First-principles data

compound & symmetry & case & measured & theory & remark & result \\
\hline
orthorhombic CrBeLuO4 & Pnma, No. 62 & temperature: 300 & - & Boltzmann equation in PET-OMat, on a structure that the potential relaxed and DFT didn't & without scattering by spins & κ_lat along the b axis at 300 K from the phonon Boltzmann equation with a machine-learned potential 10.60 W/m-K; phonon thermal conductivity along the c axis at 300 K from the BTE with an ML potential 18.33 W/m-K \\
WP & I41md & - & WP (MnP-type, Pnma): density = 12.3 g/cm³ & r2SCAN & - & theoretical density 12.32 g/cm^3; formation energy with respect to competing phases 45 meV atom⁻¹; E_coh 6.06 eV/atom; Fermi-level density of states 0.53 per eV per atom \\
trigonal NbInBr6 & P312, No. 149 & - & - & r²SCAN+rVV10 & - & net magnetic moment μ 0.00 μ_B/atom \\
LiMgTi2TaC2O3 & P21/m & (113) surface & - & r2SCAN & - & surface formation energy 1.30 J m-2 \\